DFT results

## triclinic Cu2SrSiS3Se (P1, #1)
r²SCAN results
me*: 0.45 m_0

## monoclinic Nb3LiNa2O6 (Cm, #8)
evGW@r2SCAN results
calculated bandgap: 2.6 eV